Crystal & Space group & Case & Functional & Result \\
\hline
ordered InP0.5As0.5 & Pmm2 & neutral vacancy on the In sublattice (VIn) (site 1 of 6), 24 atoms per supercell & GGA-PBEsol & avg. 1NN radial relaxation around the defect (+ outward, − inward) -0.290 angstrom; largest displacement magnitude among host-lattice atoms 0.405 angstrom \\
InNbO4 & P2/c & (001) slab, 5.2 Å thick & GGA-PBE & E_vac − E_VBM 6.9 eV \\
Cs2RbI3 & I4/mmm & (110) slab, 3.8 Å thick & PBE+D3 & conduction band minimum below the vacuum level 1.4 eV \\
cubic ZrOS & - & (001) slab, 5.7 Å thick & GGA-PBE & average nearest-neighbor distance 2.124 angstrom; film thickness t from the outermost nuclear positions 4.321 angstrom; minimum atomic pair distance r_min 1.915 angstrom \\
Mo2CoNi & Pmmm & - & DFT-LDA & enthalpy of formation 0.0 eV atom⁻¹ \\
B20 MnSi & P213 & (001) slab, 9.0 Å thick & GGA-PBE & average nearest-neighbor distance 2.333 angstrom; film thickness t from the outermost nuclear positions 7.634 angstrom; minimum atomic pair distance r_min 2.292 angstrom \\
ZnS & Imm2 & P substituting for S, under +0.75% of biaxial strain in the (110) plane, 6.25% P & GGA-PBEsol & unit cell dimension a 3.768 angstrom; b-axis lattice constant 3.818 angstrom; lattice constant c 5.399 angstrom; average distance from the dopant site to its 4 nearest neighbors 2.292 angstrom; volume change per atom -0.019 % \\
CrB-type YGe & Cmcm & (010) slab, 10.8 Å thick & GGA-PBE & DOS near EF (about ±0.2 eV) 0.569 states/eV per atom \\